First-principles data

Formula, Space group, Functional, Result, lab value
CuHf2Zn, "Fm-3m, cubic", r2SCAN, unscreened plasma energy of free electrons 3.42 eV; lowest plasmon 14.48 eV; sunlight absorbed by an opaque piece 47 %; daylight through a 10 nm film 25 %; mean interband ε2 from 800 to 2500 nm 27, -
CFeY2, "Immm, orthorhombic", r2SCAN+rVV10, formation energy -0.27 eV/atom, -
C4H5N3S, "P-1, triclinic", r2SCAN+rVV10, energy above hull 209 meV/atom; cohesive energy 4.62 eV/atom; density 1.57 g/cm³, -
Cs3O6Se2Tl, "P-3m1, trigonal", r2SCAN, distance to the next valence band 0.71 eV, -
C21H17NO, "Pc, monoclinic", r2SCAN+rVV10, calculated band gap 3.45 eV, -
Hf3ZrPd12, P4/mmm, r2SCAN, resistivity times mean free path along worst axis 71.8 ×10⁻¹⁶ Ω m², -
FrCmTe4, "P4/nbm, tetragonal", r2SCAN+rVV10, largest spin moment within a sphere 6.90 μB, -
CaIn, I4/mmm, r2SCAN, bulk modulus 38 GPa, -
F12K6Sb, "R-3, rhombohedral", r2SCAN, magnetisation 0.030 T; spin polarisation at Fermi level -100 %, -
Ga3La4Pt, "Pmm2, orthorhombic", r2SCAN, elastic constant (C44) 9.7 GPa; elastic constant (C55) 14.7 GPa; elastic constant (C66) 33.1 GPa, -
Al4CaO7, "Pmn2_1, orthorhombic", r2SCAN, formation energy -3.21 eV/atom, Al4CaO7 (C2/c): formation enthalpy = -3992.8 kJ/mol (298 K)
SSeTl4, "C2/m, monoclinic", r2SCAN+rVV10, states at Fermi level with spin-orbit coupling 0.07 per eV per atom, -
KS3, "P2_1/c, monoclinic", r2SCAN+rVV10 shifted to the HSE06 gap, refractive index at 589 nm (at 27° from a) 2.17; refractive index at 589 nm (along b) 2.26; refractive index at 589 nm (at 11° from c) 2.51, -
Mg4PdSn3, "P4/mmm, tetragonal", r2SCAN, field gradient Vzz (Pd) 3.07 ×10²¹ V/m²; field gradient's asymmetry (Pd) 0.00; quadrupole coupling size (Pd) 48.9 MHz; highest NQR line (Pd) 14.7 MHz, -
H4LiMnO14P4, "P-1, triclinic", r2SCAN+U+rVV10, mean Bader charge (Li) 0.93 e; mean Bader charge (Mn) 1.98 e; mean Bader charge (H) 0.68 e; mean Bader charge (P) 3.89 e; mean Bader charge (O) -1.51 e, -
Ba2Ge2Sn, "Cmmm, orthorhombic", r2SCAN, "electrons per atom (filled shells, Ge 4s) 1.5; band centre from the Fermi level (filled shells, Ge 4s) -8.26 eV; electrons per atom (filled shells, Ge 4p) 3.2; band centre from the Fermi level (filled shells, Ge 4p) -2.53 eV", -